DFT results

We ran r²SCAN+rVV10 on chalcopyrite ZnSnN2 (I-42d) and found that its density is 6.57 g/cm³, its energy above competing phases is 7 meV/atom and its cohesive energy is 3.80 eV/atom.
We ran DFT (r2SCAN) on Nb2Ga5Ge (P-4m2, #115) and found that its formation energy is -0.2 eV per atom.
When ordered In0.75Al0.25As (Amm2, #38) is calculated with hybrid DFT (HSE06), the calculated band gap is 0.8 eV.
When Cs2CuGaP2 (P42/m) is calculated with DFT (r2SCAN), the net magnetic moment is 0.0 μB per atom.
When the He_i defect in Sc6(CN2)3N4 (R-3m, #166) is calculated with DFT (r2SCAN), the binding energy of one added He atom is -0.49 eV, the volume that one added He atom takes up is 2.2 Å³ and the change of the cell's net moment with one He atom added is 0.00 μB.
We ran r²SCAN+rVV10 on Li4Sr4Sb3As (Pm, #6) and found that its net magnetic moment is 0.0 μB per atom.
We ran DFT (r2SCAN) on Al2WO6 (Pnma, #62) and found that its net magnetic moment is 0.0 μB per atom.
We ran r²SCAN+rVV10 on MoIn31Sn15SbTe16 (P1, #1) and found that its shear modulus is 16 GPa and its Young's modulus is 41 GPa.
When BaGa4O7 (P63/m, #176) (carriers: electrons) is calculated with HSE06 with spin-orbit coupling where it matters, at 300 K, the density-of-states mass of the electrons in HSE06 is 0.32 mₑ.
We ran DFT (r2SCAN) on n = 2 Ruddlesden–Popper Sr3Ti2O7 and found that its density is 5.05 g/cm³, its energy above competing phases is -2 meV/atom and its cohesive energy is 6.27 eV/atom.
We ran DFT (r2SCAN) on Na3As (P63/mmc, #194) (temperature: 300, carriers: electrons, doping: 19) and found that its ratio of the best axis's peak power factor with electrons at 300 K by AMSET to the worst axis's at that doping is 1.1, its peak figure of merit with electrons at 300 K for an assumed lattice is 0.12, its electrons' deformation potential is 1.2 eV and its electronic permittivity, as AMSET was given it is 7.2.
When Fe3Au2Al2 (I4/mmm) is calculated with DFT (r2SCAN), the density is 10.47 g/cm³, the energy above competing phases is 164 meV/atom, the cohesive energy is 4.09 eV/atom and the states at Fermi level is 0.31 per eV per atom.
When Y2HfS5 (C2/c, #15) is calculated with hybrid DFT (HSE06), the calculated least direct gap is 2.93 eV and the calculated band gap with spin-orbit coupling is 2.66 eV.
When Ag3VS4 (P-43n, #218) is calculated with hybrid DFT (HSE06), the calculated band gap is 0.5 eV.
We ran r²SCAN+rVV10 on Mg7Br12 (R-3, #148) and found that its mean electron effective mass is 2.58 electron masses.
We ran r²SCAN+rVV10 on the (001) surface of InNbF8 (P-1) and found that its semilocal ionisation energy is 10.63 eV and its semilocal electron affinity is 4.89 eV.
When ThMo6Se8 (R-3, #148) is calculated with r²SCAN+rVV10, the net magnetic moment is 0.0 μB per atom.
When Ba7Hf4O13(O2)2 (P21/c, #14) is calculated with r²SCAN+rVV10, the shear modulus is 65 GPa and the Young's modulus is 167 GPa.
We ran r²SCAN+rVV10 on MgIrAl2 (Fm-3m, #225) and found that its density is 7.71 g/cm³, its energy above competing phases is 113 meV/atom, its cohesive energy is 4.77 eV/atom and its states at Fermi level is 0.25 per eV per atom.
We ran SCAN on SrLaAlGeO6 (R3, #146) and found that its volume is 11 Å³ per atom.
We ran r²SCAN+D4 on ErCl2 (R3m) and found that its volume is 25 Å³ per atom.
We ran r²SCAN+rVV10, with faces that a learned potential relaxed and DFT didn't on InS (P63/mmc, #194) and found that its formation energy of a 5 nm particle, from slabs that a learned potential relaxed and DFT didn't is -0.600 eV per atom.
We ran DFT (r2SCAN) on Mg2HfZr4TiN8 (I4/mmm) and found that its largest atomic moment is 0.28 μB, its magnetisation is 0.03 T and its size of the spin polarisation at Fermi level is 8 %.
When Sr2SnSiN4 (P21, #4) is calculated with HSEsol, the calculated band gap is 3.7 eV.
When RbTb2AsTe2 (P-3m1, #164) is calculated with r²SCAN+rVV10, the density is 6.33 g/cm³ and the energy above competing phases is 36 meV/atom.
We ran r²SCAN+U on the (10-17) facet of AlMoO3 (R-3, #148) and found that its surface energy is 2.0 J/m².
We ran DFT (r2SCAN) on the (001) surface of LaBi2Cu3O3Se3 (Pmmn) and found that its surface energy is 0.7 J/m².
We ran DFT (r2SCAN) on the (10-11) facet of palmierite-type Sr3V2O8 (remark: about 1.9 eV more on a face of like energy; the crystal distorts in a learned potential) and found that its semilocal electron affinity is 1.18 eV and its semilocal ionisation energy is 5.28 eV.
When Sc2CoNi2Si (Amm2, #38) is calculated with DFT (r2SCAN), the largest atomic moment is 1.17 μB, the magnetisation is 0.00 T, the size of the spin polarisation at Fermi level is 0.00 % and the lead of parallel spins over the best other order is -9 meV per magnetic atom.
We ran DFT (r2SCAN) on KNiCr4S8 (C2/m, #12) (remark: the magnetic order is undecided) and found that its net magnetic moment is 0.0 μB per atom.
We ran hybrid DFT (HSE06) on Zn5SbO7F (Imm2, #44) and found that its calculated least direct gap is 3.11 eV, its density is 6.04 g/cm³ and its energy above competing phases is 17 meV/atom.
When HgZnSn2P4 (I-4, #82) is calculated with DFT (r2SCAN), the electronic permittivity by r2SCAN is 12.21.